Simulation summary

Calculations on Ga2Sc3N5 (C2/m) (+1% biaxial strain in the (010) plane) with DFT (r2SCAN) yield a cell parameter a of 9.833 Å, a b of 4.429 Å, a unit cell dimension c of 6.905 Å, a crystallographic density Dx of 5.256 g/cm^3, a nearest-neighbor distance averaged over all atoms of 2.140 Å and a shortest Sc–neighbor distance in the first coordination shell of 2.186 Å.
Calculations on Ag12Sn3Au (Fmm2) with DFT (r2SCAN) yield a cell volume per atom of 18.4 Å³ per atom.